Calculated properties

With harmonic transition-state theory on RPBE//rev-vdW-DF2, we obtain for the reaction TiCl4* + Si* → TiCl3* + SiCl* on Si-terminated C54-TiSi2(111) a base-10 logarithm of the per-site reverse rate constant in s⁻¹ at 300 °C and unit coverages of 3.3.
With harmonic transition-state theory on r2SCAN+rVV10//rev-vdW-DF2, we obtain for Al(Me-amd)I2(a) → AlI2(a) + Me-amd(a) over Al3Sc(111) with Al/Sc termination (Me-amd: N,N'-dimethylacetamidinate) (remark: the same calculation in rev-vdW-DF2 missed its lab check on barriers; DFT didn't follow the whole path) a base-10 logarithm of the per-site reverse rate constant in s⁻¹ at 300 °C and unit coverages of 6.1 and a log10 of the probability of reaction per surface impingement from the gas at 300 °C of 0.0.
With harmonic transition-state theory on rev-vdW-DF2, we obtain for the bimolecular surface step from Al(N(CH3)2)3* + RuCl4* to Al(N(CH3)2)3Cl* + RuCl3* on RuAl(100) terminated by Al atoms (remark: this method missed its lab check on barriers; a bond is so stretched that an adsorbate may be little more than its pieces; the barrier may be too low, as DFT didn't follow the whole path; only an estimate, as no saddle converged) a base-10 logarithm of the per-site reverse rate constant in s⁻¹ at 300 °C and unit coverages of 7.7.
With harmonic transition-state theory on RPBE//rev-vdW-DF2, we obtain for the reaction Ir(CH2CHCHCH2)(Cp)* → Ir(CH2CHCHCH2)* + (Cp)* on Ir(111) (remark: the saddle is mainly another motion than the bond's breaking) a base-10 logarithm of the per-site reverse rate constant in s⁻¹ at 300 °C and unit coverages of -16.5 and a log10 of the probability of reaction per surface impingement from the gas at 300 °C of -18.4.
With harmonic transition-state theory on r2SCAN+rVV10//rev-vdW-DF2, we obtain for the step in which adsorbed Al(CH3)2 and adsorbed CoCl2 react to give adsorbed Al(CH3)2Cl and adsorbed CoCl on Al/Co-terminated CoAl(110) (remark: the same calculation in rev-vdW-DF2 missed its lab check on barriers; the energy of spin polarization is rev-vdW-DF2's; the program warned about an electronic state; the saddle has no imaginary mode on a rigid slab; close to its periodic image, so may depend on the cell's size; may be too high, as its change with spin is borrowed; a lower path, on which other bonds change too, may exist; the barrier may be too low, as DFT didn't follow the whole path; the slab's lower magnetic state isn't used) a base-10 logarithm of the per-site reverse rate constant in s⁻¹ at 300 °C and unit coverages of 5.5.
Calculations on the reaction Mo((CH3)3CN)(N(CH3)2)* → Mo((CH3)3CN)* + N(CH3)2* on Si-terminated Mo5Si3(110) with harmonic transition-state theory on r2SCAN+rVV10//rev-vdW-DF2 (remark: the same calculation in rev-vdW-DF2 missed its lab check on barriers; the barrier may be too low, as DFT didn't follow the whole path) yield a base-10 logarithm of the per-site reverse rate constant in s⁻¹ at 300 °C and unit coverages of 4.4.
With harmonic transition-state theory on optB88-vdW//rev-vdW-DF2, we obtain for the reaction RhO(Cp)* → RhO* + (Cp)* on Rh(211) (remark: the same calculation in rev-vdW-DF2 missed its lab check on barriers; the saddle has no imaginary mode on a rigid slab) a base-10 logarithm of the per-site reverse rate constant in s⁻¹ at 300 °C and unit coverages of 10.2.
With harmonic transition-state theory on RPBE//rev-vdW-DF2, we obtain for dissociation of adsorbed CH3C(CH3)O into adsorbed CH3CCH3 and an adsorbed O atom on Al-terminated γ-TiAl(110) (remark: a lower minimum than the products' lies just after the saddle) a base-10 logarithm of the per-site reverse rate constant in s⁻¹ at 300 °C and unit coverages of 3.7.
Calculations on I atom transfer from adsorbed SiI2OCH3 to the Si-terminated TaSi2(10-12) surface, leaving SiIOCH3* with harmonic transition-state theory on r2SCAN+rVV10//rev-vdW-DF2 (remark: the same calculation in rev-vdW-DF2 missed its lab check on barriers; a pose with a barely broken bond is lower; the surface itself rearranges) yield a base-10 logarithm of the per-site reverse rate constant in s⁻¹ at 300 °C and unit coverages of 6.7.
With harmonic transition-state theory on optB88-vdW//rev-vdW-DF2, we obtain for the reaction PH3* → PH2* + H* on Mo(110) (remark: the same calculation in rev-vdW-DF2 missed its lab check on barriers; no saddle, as the path falls straight to the products; a reactant or product has no intact minimum; further bonds break past the saddle) a base-10 logarithm of the per-site reverse rate constant in s⁻¹ at 300 °C and unit coverages of 3.9.
Calculations on the reaction Si3H8* → SiH3SiH2SiH2* + H* on Si-terminated ZrSi2(021) (axes c < a < b) with harmonic transition-state theory on RPBE//rev-vdW-DF2 yield a base-10 logarithm of the per-site reverse rate constant in s⁻¹ at 300 °C and unit coverages of 0.2 and a log10 of the probability of reaction per surface impingement from the gas at 300 °C of -10.2.
Calculations on I atom transfer from adsorbed SiI2 to the Si-terminated NiSi2(111) surface, leaving SiI* with harmonic transition-state theory on optB88-vdW//rev-vdW-DF2 (remark: the same calculation in rev-vdW-DF2 missed its lab check on barriers; no saddle, as the path falls straight to the products; a reactant or product has no intact minimum) yield a base-10 logarithm of the per-site reverse rate constant in s⁻¹ at 300 °C and unit coverages of 9.7.
With harmonic transition-state theory on rev-vdW-DF2, we obtain for the reaction Pt(MeCp)(CH3)3* → Pt(cyclo[C(CH2)CHCHCHCH])(CH3)3* + H* on Si-terminated PtSi(011) (axes b < a < c) (remark: this method missed its lab check on barriers; a pose with a barely broken bond is lower) a base-10 logarithm of the per-site reverse rate constant in s⁻¹ at 300 °C and unit coverages of -0.6.
With harmonic transition-state theory on rev-vdW-DF2, we obtain for loss of a C atom from CNH* to the Ni/Si-terminated NiSi(111) surface, leaving NH* + C* (remark: this method missed its lab check on barriers; the surface itself rearranges) a base-10 logarithm of the per-site reverse rate constant in s⁻¹ at 300 °C and unit coverages of -2.7.
Calculations on RuH(PF2)(PF3)(ads) → RuH(PF3)(ads) + PF2(ads) on Ru(0001) with harmonic transition-state theory on rev-vdW-DF2 (remark: this method missed its lab check on barriers; a bond is so stretched that an adsorbate may be little more than its pieces; a ligand is bound by another atom than usual; the barrier may be too low, as DFT didn't follow the whole path; an earlier saddle may be higher) yield a base-10 logarithm of the per-site reverse rate constant in s⁻¹ at 300 °C and unit coverages of 5.9.
Calculations on the dissociation of adsorbed SiHCH3 into adsorbed SiCH3 and H on Ni(111) with harmonic transition-state theory on RPBE//rev-vdW-DF2 (remark: a stray imaginary mode, so a lower structure may lie near; no saddle was found on the path) yield a base-10 logarithm of the per-site reverse rate constant in s⁻¹ at 300 °C and unit coverages of 10.1.